crystal & space group & functional & result \\
\hline
MoC$_{3}$OS$_{2}$Cl$_{7}$ & Pc & r2SCAN+U+rVV10 & site-projected magnetic moment of Mo 0.39 μB; site-projected magnetic moment of O -0.09 μB \\
ZrTiPdIn & P4mm & r2SCAN & site-projected magnetic moment of Zr -0.08 μB; site-projected magnetic moment of Ti 0.68 μB \\